DFT results

| formula | symmetry | system | functional | remark | result |
|---|---|---|---|---|---|
| β-Ga$_2$O$_3$ | - | V$_{\mathrm{O}}$-Sn$_{\mathrm{Ga}}$ complex, charge +1, on the O site with 3 Ga at 1.84 to 1.94 Å and the Ga site with 4 O at 1.84 to 1.87 Å, atom: Ga with 5 O at 1.91 to 2.03 Å, 2.1 Å from the defect | PBEsol ΔSCF on r²SCAN geometries | such values missed their lab check, which had only other elements | gallium 2p core-electron binding energy minus its value at the same site in the defect-free lattice 0.65 eV; Ga 2p core-level shift with respect to the site-averaged pristine bulk value 0.58 eV |
| GaInO$_4$Zn | P2/m | V$_{\mathrm{Zn}}$-Al$_{\mathrm{Ga}}$ complex, Ga and Zn ordered in rows, charge -2, atom: Ga with 5 O at 1.87 to 2.02 Å, 3.1 Å from the defect | HSE06 ΔSCF on r²SCAN geometries | such values missed their lab check, which had only other elements | ΔE$_B$(Ga 2p) relative to the perfect crystal -0.93 eV |
| wurtzite GaN | P63mc | interstitial Cu, charge +1, atom: Ga with 4 N at 1.90 to 2.05 Å and 1 Cu at 2.37 Å, 2.4 Å from the defect | HSE06 ΔSCF on r²SCAN geometries | such values missed their lab check, which had only other elements | ΔE$_B$(Ga 2p) relative to the perfect crystal 0.70 eV |
| amorphous ternary oxide containing indium and gallium in a mole ratio of 1 to 1 | - | Ga atom (neighbours O at 1.79, 1.85 and 1.87 Å; H at 1.65 Å; nearest metal Ga at 2.83 Å; 1.65 Å from the defect) at an O vacancy holding two H (charge +2; as one H on metal and a hydroxyl; the missing O was bonded to 1 In and 2 Ga; nearest metals In at 2.0 Å, Ga at 2.2 Å, Ga at 2.2 Å, Ga at 3.2 Å and In at 3.3 Å) | LAK ΔSCF on r²SCAN geometries | not checked against measurements; a learned potential made the glass; the structure isn't a minimum in HSE06; without the cell's charged background, about 0.2 eV higher per unit of positive charge | Ga 2p core-level binding energy shift relative to the Ga average in the defect-free film 0.11 eV |